First-principles data

Task: estimate the MACE-MPA-0 (machine-learned potential) result for HfTaN [P4/nmm] (remark: without LO-TO splitting).
Answer: highest Γ-point phonon frequency 528 1/cm

Q: What does PET-OMat-S (machine-learned potential) give for rhombohedral ordered LaTe0.75S0.25 [#166] (remark: without LO-TO splitting)?
A: The highest Γ-point phonon frequency is 240 1/cm.

Task: estimate the MACE-MPA-0 (machine-learned potential) result for rhombohedral ScIn2AlN4 (scandium indium aluminum nitride) [#160] (remark: without LO-TO splitting).
Answer: highest Γ-point phonon frequency 633 1/cm

Task: estimate the GGA-PBEsol result for tetragonal intermetallic NbRhAl2 [#123] (remark: without LO-TO splitting).
Answer: highest Γ-point phonon frequency 378 1/cm

Task: estimate the EAM (force field) result for Co2PdNi [I-4m2] (remark: without LO-TO splitting).
Answer: highest Γ-point phonon frequency 278 1/cm

Task: estimate the PET-OMat-S (machine-learned potential) result for WRu3Al2 [P4/mmm] (remark: without LO-TO splitting).
Answer: highest Γ-point phonon frequency 358 1/cm

Q: What does MACE-MPA-0 (machine-learned potential) give for PtNi3Al6 [P3m1] (remark: without LO-TO splitting)?
A: The highest Γ-point phonon frequency is 369 1/cm.

Q: What does MACE-MPA-0 (machine-learned potential) give for Sc4SiPS2 [I-4m2] (remark: without LO-TO splitting)?
A: The highest Γ-point phonon frequency is 347 1/cm.

Q: What does SevenNet-l3i5 (machine-learned potential) give for Hf2TaNbO8 [Cmm2] (remark: without LO-TO splitting)?
A: The highest Γ-point phonon frequency is 663 1/cm.

Task: estimate the SevenNet-0 (machine-learned potential) result for monoclinic intermetallic Ca3Ga4Al2 [#12] (remark: without LO-TO splitting).
Answer: highest Γ-point phonon frequency 242 1/cm

Q: What does GGA-PBEsol give for Ti3Rh2Pd [P4/mmm] (remark: without LO-TO splitting)?
A: The highest Γ-point phonon frequency is 278 1/cm.

Q: What does GGA-PBEsol give for orthorhombic Zr3SiN [#63] (remark: without LO-TO splitting)?
A: The highest Γ-point phonon frequency is 566 1/cm.

Q: What does r²SCAN give for triclinic Au2GeBi2 [#2] (remark: without LO-TO splitting)?
A: The highest Γ-point phonon frequency is 174 1/cm.

Task: estimate the MACE-MPA-0 (machine-learned potential) result for SrYO [C2/m] (remark: without LO-TO splitting).
Answer: highest Γ-point phonon frequency 462 1/cm

Task: estimate the r²SCAN result for Ru4FeGa5 [P4/mmm] (remark: doubtful; without LO-TO splitting).
Answer: highest Γ-point phonon frequency 249 1/cm

Q: What does GGA-PBEsol give for tetragonal intermetallic HfZr2Ag [#123] (remark: without LO-TO splitting)?
A: The highest Γ-point phonon frequency is 181 1/cm.

Q: What does GGA-PBEsol give for orthorhombic intermetallic La6Ag5Al [#65] (remark: without LO-TO splitting)?
A: The highest Γ-point phonon frequency is 199 1/cm.

Task: estimate the GGA-PBEsol result for trigonal Ir2InO6 (iridium indium oxide) [#162] (remark: doubtful; without LO-TO splitting).
Answer: highest Γ-point phonon frequency 623 1/cm

Task: estimate the MEAM (force field) result for hexagonal intermetallic TiNi2 [#194] (remark: without LO-TO splitting).
Answer: highest Γ-point phonon frequency 388 1/cm

Q: What does PET-OMat-S (machine-learned potential) give for hexagonal TaNbInC (tantalum niobium indium carbide) [#187] (remark: without LO-TO splitting)?
A: The highest Γ-point phonon frequency is 649 1/cm.

Task: estimate the MACE-MPA-0 (machine-learned potential) result for rhombohedral intermetallic Ta5Nb2Co6 [#166] (remark: without LO-TO splitting).
Answer: highest Γ-point phonon frequency 266 1/cm

Q: What does GGA-PBEsol give for cubic intermetallic Ra2Sn [#225] (remark: without LO-TO splitting)?
A: The highest Γ-point phonon frequency is 87 1/cm.

Q: What does PET-OMat-S+D3(BJ) (machine-learned potential) give for orthorhombic IrAsTe [#31] (remark: without LO-TO splitting)?
A: The highest Γ-point phonon frequency is 272 1/cm.

Q: What does PET-OMat-S (machine-learned potential) give for monoclinic ordered Ba0.5Sr1.5Cu [#12] (remark: without LO-TO splitting)?
A: The highest Γ-point phonon frequency is 161 1/cm.

Q: What does PET-MAD-S 1.6 (machine-learned potential) give for hexagonal Na6AsBi [#187] (remark: without LO-TO splitting)?
A: The highest Γ-point phonon frequency is 211 1/cm.

Task: estimate the GGA-PBEsol result for orthorhombic intermetallic MgLa3Al [#63] (remark: without LO-TO splitting).
Answer: highest Γ-point phonon frequency 221 1/cm

Q: What does SevenNet-l3i5 (machine-learned potential) give for tetragonal intermetallic NbIr5Ga4 [#123] (remark: without LO-TO splitting)?
A: The highest Γ-point phonon frequency is 277 1/cm.

Q: What does GGA-PBEsol give for Ti5Ru [P63/mmc] (remark: without LO-TO splitting)?
A: The highest Γ-point phonon frequency is 377 1/cm.

Q: What does MACE-MPA-0 (machine-learned potential) give for Sr3BiS4 [I4/mmm] (remark: without LO-TO splitting)?
A: The highest Γ-point phonon frequency is 203 1/cm.

Q: What does GGA-PBEsol give for orthorhombic intermetallic RhCoCuAl3 [#38] (remark: without LO-TO splitting)?
A: The highest Γ-point phonon frequency is 359 1/cm.

Q: What does r²SCAN give for cubic intermetallic NbMnRuIr [#216] (remark: without LO-TO splitting)?
A: The highest Γ-point phonon frequency is 235 1/cm.

Task: estimate the GGA-PBEsol result for tetragonal Ti6CN2 [#136] (remark: without LO-TO splitting).
Answer: highest Γ-point phonon frequency 700 1/cm